Formula & Case & Method & AlO displacement along the outward normal at t = 7.28 fs [Å] & AlO displacement along the outward normal at t = 14.6 fs [Å] & AlO displacement along the outward normal at t = 22.01 fs [Å] & AlO displacement along the outward normal at t = 31.16 fs [Å] & AlO displacement along the outward normal at t = 40.97 fs [Å] & AlO displacement along the outward normal at t = 51.33 fs [Å] \\
\hline
clean Al(111) + 3.6 O/nm² & recoil ejection of AlO from the surface, single trajectory, E$_{recoil}$ = 12.33 eV, whole-group kick of AlO (shared ligands counted) outward along the normal, 6 Al-Al + 1 Al-O + 2 O-Al anchoring bonds, Al depth 0.61 Å below the highest atom, 0.83 nm² cell at 0 K & r2SCAN molecular dynamics & 0.530 & 1.04 & 1.51 & 2.04 & 2.54 & 3.02 \\